Computed values

crystal & symmetry & theory & result \\
\hline
LaIr$_3$Pd$_2$ & P6/mmm & r²SCAN & magnitude of C$_Q$(Pd) 127 MHz; highest pure quadrupole resonance frequency of palladium 38.1 MHz \\
Rb$_2$ThUS$_6$ & P2$_1$/c & r²SCAN+rVV10 & magnitude of C$_Q$(Th) 86.6 MHz; highest pure quadrupole resonance frequency of thorium 24.0 MHz; electric field gradient V$_{zz}$ at U 1.09 ×10²¹ V/m²; asymmetry parameter of the electric field gradient at U 0.73 \\